Computed values

an isolated K⁰–Kr⁰ atom pair (lowest-energy electronic state found) was studied in scalar-relativistic r²SCAN, where its energy of the highest occupied orbital at an internuclear distance of 3.25 Å equals -2.42 eV and its energy of the highest occupied orbital at an internuclear distance of 3.5 Å equals -2.45 eV.

an isolated Zn⁰–Ru⁰ atom pair (lowest-energy electronic state found) was studied in scalar-relativistic r²SCAN, where its energy of the highest occupied orbital at an internuclear distance of 1.3 Å equals -4.79 eV, its energy of the highest occupied orbital at an internuclear distance of 1.4 Å equals -4.32 eV, its energy of the highest occupied orbital at an internuclear distance of 1.5 Å equals -4.46 eV, its energy of the highest occupied orbital at an internuclear distance of 1.6 Å equals -4.13 eV, its energy of the highest occupied orbital at an internuclear distance of 1.8 Å equals -3.69 eV and its energy of the highest occupied orbital at an internuclear distance of 2 Å equals -3.44 eV.

Within scalar-relativistic r²SCAN, an isolated W⁰–Au⁰ atom pair (lowest-energy electronic state found) is found to have an energy of the highest occupied orbital at an internuclear distance of 0.45 Å of -3.39 eV, an energy of the highest occupied orbital at an internuclear distance of 0.5 Å of -3.97 eV, an energy of the highest occupied orbital at an internuclear distance of 0.6 Å of -4.28 eV, an energy of the highest occupied orbital at an internuclear distance of 0.7 Å of -4.78 eV, an energy of the highest occupied orbital at an internuclear distance of 0.8 Å of -4.92 eV and an energy of the highest occupied orbital at an internuclear distance of 0.9 Å of -4.91 eV.

an isolated Mg⁰–Pd⁰ atom pair (lowest-energy electronic state found) was studied in scalar-relativistic r²SCAN, where its energy of the highest occupied orbital at an internuclear distance of 0.2 Å equals -5.45 eV, its energy of the highest occupied orbital at an internuclear distance of 0.25 Å equals -5.28 eV, its energy of the highest occupied orbital at an internuclear distance of 0.3 Å equals -5.14 eV, its energy of the highest occupied orbital at an internuclear distance of 0.35 Å equals -4.98 eV, its energy of the highest occupied orbital at an internuclear distance of 0.4 Å equals -4.69 eV and its energy of the highest occupied orbital at an internuclear distance of 0.45 Å equals -4.62 eV.

an isolated Se⁰–Mo⁰ atom pair (lowest-energy electronic state found) was studied in scalar-relativistic r²SCAN, where its energy of the highest occupied orbital at an internuclear distance of 0.3 Å equals -3.81 eV, its energy of the highest occupied orbital at an internuclear distance of 0.35 Å equals -5.68 eV, its energy of the highest occupied orbital at an internuclear distance of 0.4 Å equals -5.60 eV, its energy of the highest occupied orbital at an internuclear distance of 0.45 Å equals -4.75 eV, its energy of the highest occupied orbital at an internuclear distance of 0.5 Å equals -3.93 eV and its energy of the highest occupied orbital at an internuclear distance of 0.6 Å equals -3.88 eV.

an isolated Ni⁰–W⁰ atom pair (lowest-energy electronic state found) was studied in scalar-relativistic r²SCAN, where its energy of the highest occupied orbital at an internuclear distance of 1.4 Å equals -4.24 eV, its energy of the highest occupied orbital at an internuclear distance of 1.5 Å equals -4.13 eV, its energy of the highest occupied orbital at an internuclear distance of 1.6 Å equals -4.07 eV, its energy of the highest occupied orbital at an internuclear distance of 1.8 Å equals -4.00 eV and its energy of the highest occupied orbital at an internuclear distance of 2 Å equals -4.00 eV.

an isolated Br⁰–Lu⁰ atom pair (lowest-energy electronic state found) was studied in scalar-relativistic r²SCAN, where its energy of the highest occupied orbital at an internuclear distance of 1.4 Å equals -3.87 eV, its energy of the highest occupied orbital at an internuclear distance of 1.5 Å equals -3.88 eV, its energy of the highest occupied orbital at an internuclear distance of 1.6 Å equals -3.86 eV, its energy of the highest occupied orbital at an internuclear distance of 1.8 Å equals -3.94 eV, its energy of the highest occupied orbital at an internuclear distance of 2 Å equals -4.10 eV and its energy of the highest occupied orbital at an internuclear distance of 2.2 Å equals -4.31 eV.

Within scalar-relativistic r²SCAN, an isolated Y⁰–Mo⁰ atom pair (lowest-energy electronic state found) is found to have an energy of the highest occupied orbital at an internuclear distance of 1.3 Å of -4.34 eV, an energy of the highest occupied orbital at an internuclear distance of 1.4 Å of -3.56 eV, an energy of the highest occupied orbital at an internuclear distance of 1.5 Å of -3.01 eV, an energy of the highest occupied orbital at an internuclear distance of 1.6 Å of -2.65 eV, an energy of the highest occupied orbital at an internuclear distance of 1.8 Å of -3.25 eV and an energy of the highest occupied orbital at an internuclear distance of 2 Å of -3.80 eV.

Within scalar-relativistic r²SCAN, a homonuclear pair of neutral rhenium atoms in isolation (lowest-energy electronic state found) is found to have an energy of the highest occupied orbital at an internuclear distance of 1.6 Å of -3.81 eV, an energy of the highest occupied orbital at an internuclear distance of 1.8 Å of -4.15 eV and an energy of the highest occupied orbital at an internuclear distance of 2 Å of -4.34 eV.

an isolated Zn⁰–In⁰ atom pair (lowest-energy electronic state found) was studied in scalar-relativistic r²SCAN, where its energy of the highest occupied orbital at an internuclear distance of 0.3 Å equals -2.42 eV, its energy of the highest occupied orbital at an internuclear distance of 0.35 Å equals -2.71 eV, its energy of the highest occupied orbital at an internuclear distance of 0.4 Å equals -3.74 eV, its energy of the highest occupied orbital at an internuclear distance of 0.45 Å equals -6.95 eV, its energy of the highest occupied orbital at an internuclear distance of 0.5 Å equals -5.68 eV and its energy of the highest occupied orbital at an internuclear distance of 0.6 Å equals -5.03 eV.

an isolated H⁰–Xe⁰ atom pair (lowest-energy electronic state found) was studied in scalar-relativistic r²SCAN, where its energy of the highest occupied orbital at an internuclear distance of 2 Å equals -5.09 eV, its energy of the highest occupied orbital at an internuclear distance of 2.2 Å equals -5.82 eV, its energy of the highest occupied orbital at an internuclear distance of 2.4 Å equals -6.42 eV, its energy of the highest occupied orbital at an internuclear distance of 2.6 Å equals -6.89 eV and its energy of the highest occupied orbital at an internuclear distance of 2.8 Å equals -7.24 eV.

an isolated pair of neutral Ni and Y atoms (lowest electronic state found) was studied in scalar-relativistic r²SCAN, where its energy of the highest occupied orbital at an internuclear distance of 2 Å equals -3.41 eV.

an isolated He⁰–As⁰ atom pair (lowest-energy electronic state found) was studied in scalar-relativistic r²SCAN, where its energy of the highest occupied orbital at an internuclear distance of 1.3 Å equals -4.89 eV, its energy of the highest occupied orbital at an internuclear distance of 1.4 Å equals -4.82 eV, its energy of the highest occupied orbital at an internuclear distance of 1.5 Å equals -4.78 eV, its energy of the highest occupied orbital at an internuclear distance of 1.6 Å equals -4.75 eV, its energy of the highest occupied orbital at an internuclear distance of 1.8 Å equals -4.64 eV and its energy of the highest occupied orbital at an internuclear distance of 2 Å equals -5.24 eV.

Within scalar-relativistic r²SCAN, an isolated Cu⁰–Hg⁰ atom pair (lowest-energy electronic state found) is found to have an energy of the highest occupied orbital at an internuclear distance of 2.4 Å of -4.62 eV.

Within scalar-relativistic r²SCAN, an isolated Be⁰–Si⁰ atom pair (lowest-energy electronic state found) is found to have an energy of the highest occupied orbital at an internuclear distance of 2 Å of -5.23 eV.

Within scalar-relativistic r²SCAN, an isolated Ag⁰–In⁰ atom pair (lowest-energy electronic state found) is found to have an energy of the highest occupied orbital at an internuclear distance of 2.4 Å of -4.37 eV.

Within scalar-relativistic r²SCAN, an isolated Br⁰–Sr⁰ atom pair (lowest-energy electronic state found) is found to have an energy of the highest occupied orbital at an internuclear distance of 0.3 Å of -3.35 eV, an energy of the highest occupied orbital at an internuclear distance of 0.35 Å of -3.76 eV, an energy of the highest occupied orbital at an internuclear distance of 0.4 Å of -3.26 eV, an energy of the highest occupied orbital at an internuclear distance of 0.45 Å of -2.94 eV, an energy of the highest occupied orbital at an internuclear distance of 0.5 Å of -2.80 eV and an energy of the highest occupied orbital at an internuclear distance of 0.6 Å of -4.17 eV.

an isolated Cl⁰–Fe⁰ atom pair (lowest-energy electronic state found) was studied in scalar-relativistic r²SCAN, where its energy of the highest occupied orbital at an internuclear distance of 1.8 Å equals -4.42 eV.

Within scalar-relativistic r²SCAN, an isolated K⁰–Ca⁰ atom pair (lowest-energy electronic state found) is found to have an energy of the highest occupied orbital at an internuclear distance of 3 Å of -2.11 eV, an energy of the highest occupied orbital at an internuclear distance of 3.25 Å of -2.51 eV, an energy of the highest occupied orbital at an internuclear distance of 3.5 Å of -2.53 eV and an energy of the highest occupied orbital at an internuclear distance of 3.75 Å of -2.55 eV.

an isolated Y⁰–Sb⁰ atom pair (lowest-energy electronic state found) was studied in scalar-relativistic r²SCAN, where its energy of the highest occupied orbital at an internuclear distance of 1.3 Å equals -3.72 eV, its energy of the highest occupied orbital at an internuclear distance of 1.4 Å equals -3.73 eV, its energy of the highest occupied orbital at an internuclear distance of 1.5 Å equals -3.61 eV, its energy of the highest occupied orbital at an internuclear distance of 1.6 Å equals -3.27 eV, its energy of the highest occupied orbital at an internuclear distance of 1.8 Å equals -3.94 eV and its energy of the highest occupied orbital at an internuclear distance of 2 Å equals -3.93 eV.

an isolated pair of neutral Na and Sb atoms (lowest electronic state found) was studied in scalar-relativistic r²SCAN, where its energy of the highest occupied orbital at an internuclear distance of 1.8 Å equals -4.03 eV, its energy of the highest occupied orbital at an internuclear distance of 2 Å equals -3.75 eV, its energy of the highest occupied orbital at an internuclear distance of 2.2 Å equals -3.91 eV, its energy of the highest occupied orbital at an internuclear distance of 2.4 Å equals -3.93 eV and its energy of the highest occupied orbital at an internuclear distance of 2.6 Å equals -3.92 eV.

an isolated He⁰–B⁰ atom pair (lowest-energy electronic state found) was studied in scalar-relativistic r²SCAN, where its energy of the highest occupied orbital at an internuclear distance of 2 Å equals -4.47 eV, its energy of the highest occupied orbital at an internuclear distance of 2.2 Å equals -4.50 eV, its energy of the highest occupied orbital at an internuclear distance of 2.4 Å equals -4.53 eV and its energy of the highest occupied orbital at an internuclear distance of 2.6 Å equals -4.55 eV.

an isolated C⁰–Al⁰ atom pair (lowest-energy electronic state found) was studied in scalar-relativistic r²SCAN, where its energy of the highest occupied orbital at an internuclear distance of 0.3 Å equals -7.28 eV, its energy of the highest occupied orbital at an internuclear distance of 0.35 Å equals -6.66 eV, its energy of the highest occupied orbital at an internuclear distance of 0.4 Å equals -6.59 eV, its energy of the highest occupied orbital at an internuclear distance of 0.45 Å equals -6.63 eV, its energy of the highest occupied orbital at an internuclear distance of 0.5 Å equals -6.81 eV and its energy of the highest occupied orbital at an internuclear distance of 0.6 Å equals -6.96 eV.

Within scalar-relativistic r²SCAN, an isolated Ge⁰–La⁰ atom pair (lowest-energy electronic state found) is found to have an energy of the highest occupied orbital at an internuclear distance of 2.2 Å of -3.46 eV and an energy of the highest occupied orbital at an internuclear distance of 2.4 Å of -3.42 eV.

Within scalar-relativistic r²SCAN, an isolated pair of neutral Si and I atoms (lowest electronic state found) is found to have an energy of the highest occupied orbital at an internuclear distance of 0.25 Å of -2.09 eV, an energy of the highest occupied orbital at an internuclear distance of 0.3 Å of -2.17 eV, an energy of the highest occupied orbital at an internuclear distance of 0.35 Å of -2.16 eV, an energy of the highest occupied orbital at an internuclear distance of 0.4 Å of -1.81 eV, an energy of the highest occupied orbital at an internuclear distance of 0.45 Å of -2.20 eV and an energy of the highest occupied orbital at an internuclear distance of 0.5 Å of -1.91 eV.

Within scalar-relativistic r²SCAN, an isolated pair of neutral Mn and Sb atoms (lowest electronic state found) is found to have an energy of the highest occupied orbital at an internuclear distance of 0.7 Å of -4.52 eV, an energy of the highest occupied orbital at an internuclear distance of 0.8 Å of -4.58 eV, an energy of the highest occupied orbital at an internuclear distance of 0.9 Å of -5.62 eV, an energy of the highest occupied orbital at an internuclear distance of 1 Å of -5.39 eV, an energy of the highest occupied orbital at an internuclear distance of 1.1 Å of -4.82 eV and an energy of the highest occupied orbital at an internuclear distance of 1.2 Å of -4.78 eV.

Within scalar-relativistic r²SCAN, an isolated O⁰–Na⁰ atom pair (lowest-energy electronic state found) is found to have an energy of the highest occupied orbital at an internuclear distance of 0.7 Å of -3.53 eV, an energy of the highest occupied orbital at an internuclear distance of 0.8 Å of -3.44 eV, an energy of the highest occupied orbital at an internuclear distance of 0.9 Å of -3.37 eV, an energy of the highest occupied orbital at an internuclear distance of 1 Å of -3.30 eV, an energy of the highest occupied orbital at an internuclear distance of 1.1 Å of -3.32 eV and an energy of the highest occupied orbital at an internuclear distance of 1.2 Å of -3.68 eV.

an isolated Co⁰–Hg⁰ atom pair (lowest-energy electronic state found) was studied in scalar-relativistic r²SCAN, where its energy of the highest occupied orbital at an internuclear distance of 1.4 Å equals -3.83 eV, its energy of the highest occupied orbital at an internuclear distance of 1.5 Å equals -3.69 eV, its energy of the highest occupied orbital at an internuclear distance of 1.6 Å equals -4.01 eV, its energy of the highest occupied orbital at an internuclear distance of 1.8 Å equals -4.13 eV, its energy of the highest occupied orbital at an internuclear distance of 2 Å equals -4.30 eV and its energy of the highest occupied orbital at an internuclear distance of 2.2 Å equals -4.15 eV.

an isolated pair of neutral Zn and Re atoms (lowest electronic state found) was studied in scalar-relativistic r²SCAN, where its energy of the highest occupied orbital at an internuclear distance of 0.35 Å equals -5.67 eV, its energy of the highest occupied orbital at an internuclear distance of 0.4 Å equals -5.32 eV, its energy of the highest occupied orbital at an internuclear distance of 0.45 Å equals -5.34 eV, its energy of the highest occupied orbital at an internuclear distance of 0.5 Å equals -5.38 eV, its energy of the highest occupied orbital at an internuclear distance of 0.6 Å equals -4.82 eV and its energy of the highest occupied orbital at an internuclear distance of 0.7 Å equals -4.42 eV.

Within scalar-relativistic r²SCAN, an isolated pair of neutral Al and Te atoms (lowest electronic state found) is found to have an energy of the highest occupied orbital at an internuclear distance of 0.5 Å of -2.46 eV, an energy of the highest occupied orbital at an internuclear distance of 0.6 Å of -3.24 eV, an energy of the highest occupied orbital at an internuclear distance of 0.7 Å of -2.68 eV, an energy of the highest occupied orbital at an internuclear distance of 0.8 Å of -2.77 eV, an energy of the highest occupied orbital at an internuclear distance of 0.9 Å of -3.05 eV and an energy of the highest occupied orbital at an internuclear distance of 1 Å of -3.26 eV.

an isolated Zn⁰–Ga⁰ atom pair (lowest-energy electronic state found) was studied in scalar-relativistic r²SCAN, where its energy of the highest occupied orbital at an internuclear distance of 1.2 Å equals -5.37 eV, its energy of the highest occupied orbital at an internuclear distance of 1.3 Å equals -5.14 eV, its energy of the highest occupied orbital at an internuclear distance of 1.4 Å equals -4.95 eV, its energy of the highest occupied orbital at an internuclear distance of 1.5 Å equals -4.73 eV, its energy of the highest occupied orbital at an internuclear distance of 1.6 Å equals -4.56 eV and its energy of the highest occupied orbital at an internuclear distance of 1.8 Å equals -4.26 eV.

an isolated Sb⁰–I⁰ atom pair (lowest-energy electronic state found) was studied in scalar-relativistic r²SCAN, where its energy of the highest occupied orbital at an internuclear distance of 2.4 Å equals -5.13 eV.